Computed values

r²SCAN predicts that orthorhombic CaNiOS (space group Cmc2_1) has a density of 3.885 g/cm³, an average nearest-neighbour interatomic distance of 2.055 Å, a lattice constant a of 3.715 Å, a cell length b of 6.451 Å, a cell length c of 10.47 Å and a Ni-site bond distance averaged over the first neighbor shell of 1.884 Å.
r²SCAN predicts that orthorhombic SrCaAgN (space group Cmcm) has a density of 4.639 g/cm³, an average nearest-neighbour interatomic distance of 2.568 Å, a lattice constant a of 3.720 Å, a cell length b of 19.49 Å, a cell length c of 4.929 Å and a ⟨dNN⟩ (Ag site, 2-fold coordination) of 2.838 Å.
r²SCAN gives orthorhombic Ca2Cu2AsSb (space group Pmmn) a density of 5.160 g/cm³ and an average nearest-neighbour interatomic distance of 2.654 Å.
r²SCAN predicts that rhombohedral Pt4GeSe5 (space group R-3m) has a density of 11.15 g/cm³, an average nearest-neighbour interatomic distance of 2.628 Å, a lattice constant a of 3.770 Å, a cell length c of 45.31 Å and a ⟨dNN⟩ (Se site, 6-fold coordination) of 2.650 Å.
r²SCAN predicts that rhombohedral TaVW2C3 (space group R3m) has a density of 13.47 g/cm³, an average nearest-neighbour interatomic distance of 2.111 Å, a lattice constant a of 3.034 Å, a cell length c of 29.48 Å and a ⟨dNN⟩ (V site, 3-fold coordination) of 1.994 Å.
PBEsol predicts that orthorhombic Li2AuBi (space group Cmcm) has a density of 8.581 g/cm³, an average nearest-neighbour interatomic distance of 2.802 Å, a lattice constant a of 8.263 Å, a cell length b of 7.153 Å, a cell length c of 5.497 Å and a ⟨dNN⟩ (Li site, 15-fold coordination) of 3.275 Å.
r²SCAN predicts that cubic ZnNbF6 (space group Fm-3m) (-1% (001) biaxial strain) has a density of 3.610 g/cm³, an average nearest-neighbour interatomic distance of 1.974 Å, a shortest Zn–neighbor distance in the first coordination shell of 1.982 Å, a maximum first-shell bond length around zinc of 2.030 Å and a strain perpendicular to the (001) plane of 0.403 %.
PBEsol predicts that hexagonal CdSe (cadmium selenide) (space group P6_3/mmc) has a density of 7.050 g/cm³, an average nearest-neighbour interatomic distance of 2.825 Å, a lattice constant a of 3.983 Å, a cell length c of 6.561 Å and a ⟨dNN⟩ (Cd site, 8-fold coordination) of 2.939 Å. As measured, CdSe (hexagonal, P63mc) has a density of 5.655 g/cm³ (single crystal, 298 K).